Calculated properties

SbNbSe<sub>4</sub> (No. 65) / LDA / heat of formation -0.29 eV atom⁻¹
Pt<sub>3</sub>NiGeSi<sub>3</sub> (No. 6) / PBEsol / lowest zone-center optical phonon frequency (negative if imaginary) 53.99 cm⁻¹